Computed values

bare Cu(111) versus amorphous HfO2 with 6.7 OH per nm², initial uptake of (cyclopentadienyl)tris(dimethylamido)hafnium after the inhibitor diethyl sulfide (100 Pa; a full layer wherever it stays), precursor at 10 Pa
functional: transition-state theory on rev-vdW-DF2//r2SCAN+rVV10 (no better than guessing on published processes)
remark: this method missed its lab check on sticking probabilities; first steps on ideal surfaces, not a film's selectivity; one patch of a glass that a learned potential made; this approach missed its lab check on selectivity; uptake on Cu(111) is rough
log10 of the uptake rate ratio of Cu(111) to HfO2 at 150 °C: -1.6
log10 of the uptake rate ratio of Cu(111) to HfO2 at 250 °C: -2.5
log10 of the uptake rate ratio of Cu(111) to HfO2 at 350 °C: -2.8